Calculated properties

Within DFT (r2SCAN), InGa₃Te₂S₂ (space group P3m1) (remark: doubtful: it includes the strain energy of another functional's geometry) is found to have a formation enthalpy of -0.50 eV atom⁻¹. Within DFT-PBEsol, OsSi₄Sb₄ (space group P1) is found to have a formation enthalpy of 0.06 eV atom⁻¹. Within DFT (LDA), Ta₄P₄TeSe₃ (space group C2) (remark: doubtful: it includes the strain energy of another functional's geometry) is found to have a formation enthalpy of -0.66 eV atom⁻¹. W₃Nb (space group Pm3̄n) was studied in MS2 (remark: doubtful: it includes the strain energy of another functional's geometry), where its formation enthalpy equals 0.18 eV atom⁻¹. Within optB86b-vdW, Y₂PdCuAl₄ (space group Amm2) (remark: doubtful: it includes the strain energy of another functional's geometry) is found to have a formation enthalpy of -0.66 eV atom⁻¹. Within DFT (LDA), Ra₃Sr₃S₅O (space group Cm) (remark: doubtful: it includes the strain energy of another functional's geometry) is found to have a formation enthalpy of -2.20 eV atom⁻¹. Within SCAN+rVV10, Ti₂CN (space group P3̄m1) (remark: doubtful: it includes the strain energy of another functional's geometry) is found to have a formation enthalpy of -1.56 eV atom⁻¹. Within DFT (LDA), GeSi₈C (space group R3m) (remark: doubtful: it includes the strain energy of another functional's geometry) is found to have a formation enthalpy of 0.21 eV atom⁻¹. Within hybrid DFT (HSE06), YScB₄ (space group Pmmm) (superlattice period 1 + 1) (remark: doubtful: it includes the strain energy of another functional's geometry) is found to have a formation enthalpy of -0.74 eV atom⁻¹. Ga₂Al₅N₇ (space group R3m) was studied in PET-OMat-S+D3(BJ) (machine-learned potential), where its formation enthalpy equals -1.27 eV atom⁻¹. Ti2Ir3Al (space group P4/mmm) was studied in MS-PBEl, where its formation enthalpy equals -0.96 eV atom⁻¹. Within PET-OMat-S (machine-learned potential), Li₂Ba₂ZrSeS₄ (space group C2/m) is found to have a formation enthalpy of -1.71 eV atom⁻¹. Hf3S2SeTe3 (space group R3) was studied in HSE06+D3(BJ), where its formation enthalpy equals -1.36 eV atom⁻¹. Within DFT-PBEsol, In2AlAs3 (space group Cm) is found to have a formation enthalpy of -0.05 eV atom⁻¹. Within DFT (LDA), Al₃GaGeAs₂Se (space group Cm) (remark: doubtful: it includes the strain energy of another functional's geometry) is found to have a formation enthalpy of -0.37 eV atom⁻¹. Within SCAN+rVV10, InAlWO₆ (space group P3̄1c) is found to have a formation enthalpy of -2.52 eV atom⁻¹. VGe2 (space group I4/mmm) was studied in DFT-PBEsol, where its formation enthalpy equals -0.22 eV atom⁻¹. Within DFT (r2SCAN), TiIrRhPb (space group I4̄m2) is found to have a formation enthalpy of -0.41 eV atom⁻¹. Within r2SCAN+D3(BJ), Mg₂In₂S₂Se₃ (space group P3̄m1) is found to have a formation enthalpy of -1.13 eV atom⁻¹. TaTiN₂ (space group Cmc2₁) was studied in PET-OMat-S (machine-learned potential), where its formation enthalpy equals -1.39 eV atom⁻¹. ordered InP₀.₈As₀.₂ (space group Imm2) was studied in DFT-PBEsol, where its formation enthalpy equals -0.20 eV atom⁻¹. Within BEEF-vdW, MgNi3Sc4 (space group Im-3m) is found to have a formation enthalpy of -0.31 eV atom⁻¹. CaTi₂Ir₃ (space group P4/mmm) was studied in DFT (r2SCAN), where its formation enthalpy equals -0.83 eV atom⁻¹. Within r2SCAN+rVV10, Pb₂SnNbO₆ (space group R3m) is found to have a formation enthalpy of -1.90 eV atom⁻¹. Within hybrid DFT (HSE06), ordered ScSe₀.₅S₀.₅ (space group P6₃/mmc) is found to have a formation enthalpy of -1.97 eV atom⁻¹. ordered GeS₀.₇₅Te₀.₂₅ (space group C2/m) was studied in DFT (r2SCAN), where its formation enthalpy equals -0.08 eV atom⁻¹. MgPtNiZn (space group I4̄m2) was studied in rSCAN (remark: doubtful: it includes the strain energy of another functional's geometry), where its formation enthalpy equals -0.51 eV atom⁻¹. ordered Sc₂S₀.₅Se₂.₅ (space group C2/m) was studied in DFT-PBEsol, where its formation enthalpy equals -1.69 eV atom⁻¹. Within r2SCAN+D3(BJ), BeCu₂GeSe₄ (space group I4̄) is found to have a formation enthalpy of -0.44 eV atom⁻¹. Pb3SiGe4 (space group Amm2) was studied in hybrid DFT (HSE06) (remark: doubtful: it includes the strain energy of another functional's geometry), where its formation enthalpy equals 0.29 eV atom⁻¹. CuAgGa₂S₂Se₂ (space group P1) was studied in MACE-MPA-0 (machine-learned potential), where its formation enthalpy equals -0.50 eV atom⁻¹. ScCo₃C (space group Pm3̄m) was studied in hybrid DFT (HSE06) (remark: doubtful: it includes the strain energy of another functional's geometry), where its formation enthalpy equals 0.02 eV atom⁻¹.